Sr2Ir2Al3 in C2/m by r²SCAN -> elastic modulus c44 75.8 GPa, elastic modulus c55 37.9 GPa, elastic modulus c66 32.0 GPa, elastic modulus c15 -10.0 GPa, elastic modulus c25 12.8 GPa, elastic modulus c35 26.5 GPa
Sm2Mn12P7 in P-6 by r²SCAN -> E_f -0.75 eV atom⁻¹
VWAl in P3m1 by r²SCAN -> modulus of elasticity in shear 98.3 GPa, modulus of elasticity in tension 255 GPa, Poisson's ratio 0.30, volumetric mass density 9.88 g cm⁻³, B 207 GPa, AU 1.3
Sr2Pd3In in P63/mmc by r²SCAN -> λ at the reflectance dip 530 nm, R at the reflectance dip 47 %
SrY2Ag in P4mm by r²SCAN -> elastic modulus c11 68.9 GPa, elastic modulus c12 11.3 GPa, elastic modulus c13 23.4 GPa, elastic modulus c33 61.8 GPa, elastic modulus c44 18.7 GPa, elastic modulus c66 17.6 GPa
La3Cu4Ga7 in C2/m by r²SCAN -> imaginary part of the interband dielectric function at 0.5 eV 75, imaginary part of the interband dielectric function at 0.75 eV 49, imaginary part of the interband dielectric function at 1 eV 44, imaginary part of the interband dielectric function at 1.25 eV 38, imaginary part of the interband dielectric function at 1.5 eV 33, imaginary part of the interband dielectric function at 2 eV 23
dirubidium tetraborate (Rb2B4O7) in P-1 by r²SCAN -> electron band mass 0.60 m₀
Ni2AgAl3 in P4/mmm by r²SCAN -> orbital-resolved DOS at EF for Ni 3d (eV⁻¹ per Ni atom) 0.38, orbital-resolved DOS at EF for Ag 4d (eV⁻¹ per Ag atom) 0.041, orbital-resolved DOS at EF for Al 3p (eV⁻¹ per Al atom) 0.24
SrAu8Al4 in I4/mmm by r²SCAN -> shortest Au–Al bond length 2.69 Å, shortest Sr–Au bond length 3.03 Å
ZrNbCo in Fddd by r²SCAN -> ħω_p 2.74 eV, r.m.s. Fermi speed 2.26 ×10⁵ m/s, electrical resistivity times electron MFP 15.8 ×10⁻¹⁶ Ω m², lowest Drude plasma frequency 2.39 eV, ωp,max 3.00 eV, resistivity–mean free path product along the best axis 13.2 ×10⁻¹⁶ Ω m²
Li2Al2SeS3 in C2 by r²SCAN -> effective mass of electrons along the crystallographic b axis 0.40 m₀, electron mass parallel to the c-axis 0.41 m₀, conduction-band effective mass along the bc-plane normal 0.49 m₀
RbTlNiBr6 in P312 by r2SCAN+U+rVV10 -> occupied Ni 3d band centre relative to the VBM -3.21 eV, 4p orbital population per Br atom (occupied states) 5.4, occupied Br 4p band centre relative to the VBM -1.34 eV
Tl2TiO3 in Pnma by r²SCAN -> 6s orbital population per Tl atom (occupied states) 1.7, occupied Tl 6s band centre relative to the VBM -3.41 eV, 6p orbital population per Tl atom (occupied states) 0.7, occupied Tl 6p band centre relative to the VBM -2.71 eV, 3d orbital population per Ti atom (occupied states) 2.0, occupied Ti 3d band centre relative to the VBM -3.28 eV
Sc6GaBi2 in P-62m by r²SCAN -> net spin moment 0.65 μB per atom
Li2TeI6 in R-3 by r2SCAN shifted to the HSE06 gap + SOC -> calculated excess of the optical onset over the energy gap 0.06 eV, photon energy hν at the 10 per micron onset of direct absorption 2.26 eV, α at 589 nm (direct transitions only) 0.00 per μm, ideal solar cell efficiency η (thickness L = 0.5 μm, direct absorption) 19.0 %
LaNi2ZnAl4 in Immm by r²SCAN -> ⟨V_Bader⟩(La) 22.2 Å^3, ⟨V_Bader⟩(Ni) 24.7 Å^3, ⟨V_Bader⟩(Zn) 16.7 Å^3, ⟨V_Bader⟩(Al) 11.7 Å^3